1. Ba4S3 in Pm-3m: DFT-r2SCAN net magnetic moment μ 0.00 μB/atom
2. La2AgO4 in #64: DFT-r2SCAN net magnetic moment μ 0.00 μB/atom
3. TlPb2TaSe5 in I4/mcm: DFT-r2SCAN net magnetic moment μ 0.00 μB/atom
4. BaPb2Bi in #123: DFT-r2SCAN net magnetic moment μ 0.00 μB/atom
5. Co2Se2ICl in #25: r2SCAN+rVV10 (remark: the magnetic order is undecided) net magnetic moment μ 0.01 μB/atom
6. BaPbAs in P4/nmm: DFT-r2SCAN net magnetic moment μ 0.00 μB/atom
7. Sr3O2Cl2 in R-3m: r2SCAN+rVV10 net magnetic moment μ 0.00 μB/atom
8. TbPd2CuIn2 in P-3m1: DFT-PBE (remark: 4f moments left out) net magnetic moment μ 0.00 μB/atom
9. Mg2BN2(N3) in #166: DFT-r2SCAN net magnetic moment μ 0.00 μB/atom
10. Li2Pt(OH)6 in #148: r2SCAN+rVV10 net magnetic moment μ 0.00 μB/atom
11. Li2Ta2Se3S in #156: DFT-r2SCAN net magnetic moment μ 0.00 μB/atom
12. SrB3O5Cl in P-421m: DFT-r2SCAN net magnetic moment μ 0.00 μB/atom
13. RaSrMo2O8 in #164: DFT-HSE06 net magnetic moment μ 0.00 μB/atom
14. Mg2TaN3 in #12: DFT-HSE06 net magnetic moment μ 0.00 μB/atom
15. BaGaAlSe4 in #82: DFT-HSE06 net magnetic moment μ 0.00 μB/atom
16. KTlHfCl6 in #7: HSEsol net magnetic moment μ 0.00 μB/atom
17. BaCaSe2 in R-3m: DFT-PBE net magnetic moment μ 0.00 μB/atom
18. In2GaF5 in P4/mmm: DFT-r2SCAN net magnetic moment μ 0.00 μB/atom
19. L21 LaAu2In: DFT-PBE net magnetic moment μ 0.00 μB/atom
20. LiFeP3O9 in P1: r2SCAN+U (remark: the magnetic order is undecided) net magnetic moment μ 0.00 μB/atom
21. Ta3Co3B2P in P-62m: DFT-r2SCAN net magnetic moment μ 0.00 μB/atom
22. LaMg in #227: DFT-r2SCAN net magnetic moment μ 0.48 μB/atom
23. K2CrCl4 in #123: r2SCAN+rVV10 net magnetic moment μ 0.00 μB/atom
24. WGe2 in #139: DFT-r2SCAN net magnetic moment μ 0.00 μB/atom
25. AuGaBr4 in #20: DFT-r2SCAN net magnetic moment μ 0.00 μB/atom
26. Tl3ScF6 in R-3c: DFT-r2SCAN net magnetic moment μ 0.00 μB/atom
27. MgGaSe2Br in I-42d: r2SCAN+rVV10 net magnetic moment μ 0.00 μB/atom
28. Cs2OsCdH6 in #225: DFT-r2SCAN net magnetic moment μ 0.00 μB/atom
29. NaMoSe2 in #2: HSEsol net magnetic moment μ 0.00 μB/atom
30. KRuBr6 in #216: DFT-r2SCAN net magnetic moment μ 0.00 μB/atom
31. Mg3Au2In4 in #139: DFT-PBE net magnetic moment μ 0.00 μB/atom
32. CsCu2Se2 in #12: r2SCAN+rVV10 net magnetic moment μ 0.00 μB/atom